Compound, Symmetry, Theory, Bulk elastic modulus [GPa]
Fe8 Mn3 O16 Zn1, R3m, r2SCAN+U, 175
BaIrCuGa2, P4/mmm, r2SCAN meta-GGA, 84
Ba3Co3(TeO6)(PO4)2, P321, r2SCAN+U, 85
SrSeO3, P21/m, r2SCAN meta-GGA, 58
Al1 O5 Ti2, Cmcm, r2SCAN+U, 201
Ga1 In1 S3, Cmc21, r2SCAN+rVV10, 40
Ca2 Ga6 In1, P-3m1, r2SCAN meta-GGA, 57
GaP3O9, Cc, r2SCAN meta-GGA, 70
Ca1 Sb2 Sr1 Zn1, Cmc21, r2SCAN+rVV10, 42
Al3 Ge1 W2, P1, r2SCAN meta-GGA, 181
As4 P1 S3 Y8, R-3m, r2SCAN meta-GGA, 88
C4H4N2S2, P21/c, r2SCAN+rVV10, 14
Al1 Ga4 Mg5, P4/mmm, r2SCAN meta-GGA, 56
As2 Cd1 O7 Sr1, P-1, r2SCAN meta-GGA, 75
NiTeO3 (nickel(II) tellurite), Pnma, r2SCAN+U, 114
Ni2 Pt1 Ta2, P4/mbm, r2SCAN meta-GGA, 258